1. HgNbS2 (space group P63/mmc): r²SCAN+rVV10 formation energy -0.92 eV per atom
2. CaPdO3 (space group Pnma): r2SCAN meta-GGA formation energy -1.66 eV per atom
3. Be₉C₃N₂ (space group P2/m, no. 10): r2SCAN meta-GGA formation energy -0.58 eV per atom
4. Ba₂O (space group Ibam, no. 72): r²SCAN+rVV10 formation energy -1.88 eV per atom
5. HgInPSe (space group Pmn2₁, no. 31): r2SCAN meta-GGA formation energy -0.34 eV per atom
6. Mn2FeNi6Ir3 (space group P-3m1): r2SCAN meta-GGA formation energy -0.16 eV per atom
7. ScTi₂GeN₂ (space group R3̄m, no. 166): r2SCAN meta-GGA formation energy -1.58 eV per atom
8. Ti₂Mo₆Al (space group P3̄m1, no. 164): r2SCAN meta-GGA formation energy -0.08 eV per atom